Simulation summary

| Formula | Symmetry | Method | Result |
|---|---|---|---|
| BaIn2Se | P4/mmm | r²SCAN+rVV10 | hyperbolic bandwidth 1.23 eV; chroma 6; CIE L* 84; a* (CIE 1976 L*a*b*) 1; yellowness (b*) 6; smallest eigenvalue of the plasma frequency tensor 0.38 eV |
| Zr<sub>2</sub>CCl<sub>2</sub> | P-3m1, trigonal | r2SCAN | hyperbolic bandwidth 1.12 eV; chroma 21; CIE L* 64; a* (CIE 1976 L*a*b*) 13; yellowness (b*) 17; smallest eigenvalue of the plasma frequency tensor 0.28 eV |
| Al<sub>2</sub>PtBa | Cmcm, orthorhombic | r2SCAN | hyperbolic bandwidth 0.00 eV; chroma 13; CIE L* 74; a* (CIE 1976 L*a*b*) 1; yellowness (b*) 13; smallest eigenvalue of the plasma frequency tensor 2.50 eV |
| ordered Rb<sub>0.5</sub>K<sub>0.5</sub>Sn<sub>2</sub> | Imm2, orthorhombic | r2SCAN | hyperbolic bandwidth 0.00 eV; chroma 7; CIE L* 73; a* (CIE 1976 L*a*b*) -1; yellowness (b*) -7; smallest eigenvalue of the plasma frequency tensor 2.27 eV |
| SrCaPt2P2 | P-3m1 | r²SCAN+rVV10 | hyperbolic bandwidth 0.98 eV; chroma 14; CIE L* 81; a* (CIE 1976 L*a*b*) -2; yellowness (b*) 14; smallest eigenvalue of the plasma frequency tensor 1.11 eV |
| Mg<sub>8</sub>SiTe | P4mm, tetragonal | r2SCAN | hyperbolic bandwidth 0.00 eV; chroma 2; CIE L* 91; a* (CIE 1976 L*a*b*) 0.00; yellowness (b*) 2; smallest eigenvalue of the plasma frequency tensor 4.38 eV |
| Hf<sub>2</sub>NF<sub>2</sub> | P-3m1, trigonal | r²SCAN+rVV10 | hyperbolic bandwidth 1.70 eV; chroma 6; CIE L* 78; a* (CIE 1976 L*a*b*) -5; yellowness (b*) 2; smallest eigenvalue of the plasma frequency tensor 0.60 eV |
| theta-tantalum mononitride | P-6m2, hexagonal | r2SCAN | hyperbolic bandwidth 0.00 eV; CIE L* 71 |
| Pd<sub>2</sub>MgLu | Fm-3m, cubic | r2SCAN | hyperbolic bandwidth 0.00 eV; chroma 15; CIE L* 80; a* (CIE 1976 L*a*b*) -3; yellowness (b*) 14; smallest eigenvalue of the plasma frequency tensor 6.92 eV |
| BaCd2Pb2 | I4/mmm | r2SCAN | hyperbolic bandwidth 0.00 eV; chroma 2; CIE L* 79; a* (CIE 1976 L*a*b*) -2; yellowness (b*) 2; smallest eigenvalue of the plasma frequency tensor 3.40 eV |
| Pd<sub>4</sub>Ba<sub>2</sub>Sb<sub>2</sub>Se | P-3m1, trigonal | r2SCAN | hyperbolic bandwidth 0.30 eV; chroma 15; CIE L* 68; a* (CIE 1976 L*a*b*) 7; yellowness (b*) 14; smallest eigenvalue of the plasma frequency tensor 0.39 eV |
| KHgSn | P63/mmc | r²SCAN+rVV10 | hyperbolic bandwidth 1.28 eV; chroma 3; CIE L* 73; a* (CIE 1976 L*a*b*) -3; yellowness (b*) 1; smallest eigenvalue of the plasma frequency tensor 2.86 eV |
| LiPbSb | P42/mmc | r2SCAN | hyperbolic bandwidth 0.00 eV; chroma 0.00; CIE L* 95; a* (CIE 1976 L*a*b*) 0.00; yellowness (b*) 0.00; total solar absorptance of a smooth, flat surface 15 % |
| NiScSi<sub>3</sub> | Cmmm, orthorhombic | r2SCAN | hyperbolic bandwidth 0.00 eV; chroma 0.00; CIE L* 77; a* (CIE 1976 L*a*b*) 0.00; yellowness (b*) 0.00; smallest eigenvalue of the plasma frequency tensor 2.58 eV |
| Mg4Pt5ZnGe5 | I-4m2 | r2SCAN | hyperbolic bandwidth 0.00 eV; chroma 37; CIE L* 89; a* (CIE 1976 L*a*b*) -6; yellowness (b*) 36; smallest eigenvalue of the plasma frequency tensor 5.78 eV |
| MgAuGa | P-62m | r2SCAN | hyperbolic bandwidth 0.00 eV; chroma 2; CIE L* 84; a* (CIE 1976 L*a*b*) 2; yellowness (b*) 1; smallest eigenvalue of the plasma frequency tensor 5.61 eV |